transition-state theory on r2SCAN+rVV10 with PBEsol's prefactor run on a single Ir adatom at an A step (with a square microfacet) of Hf(0001) (remark: this method missed its lab check on barriers; the program warned about an electronic state; the slab's magnetism may be an artefact; the prefactor is assumed, and may be tenfold off) finished: exchange-mediated step-descent rate per path, 25 °C = 10 s⁻¹, exchange-mediated step-descent rate per path, 100 °C = 2000 s⁻¹, exchange-mediated step-descent rate per path, 250 °C = 840000 s⁻¹, exchange-mediated step-descent rate per path, 400 °C = 2.4e+07 s⁻¹
r²SCAN run on TiSi2 (Fddd), interstitial P, most stable site, P takes a site of Si and pushes that atom out, P next to 5 Ti and 9 Si, host Si displaced off the lattice sites, P taken from PH3 with release of H2 (remark: not checked against measurements; the lowest interstitial has a host atom off its site, which may take a high barrier to reach; in the undisturbed crystal it would dissolve less, bind to vacancies more strongly and perhaps move faster) finished: heat of solution without zero-point correction = 2.03 eV, ZPE-corrected solution energy = 1.84 eV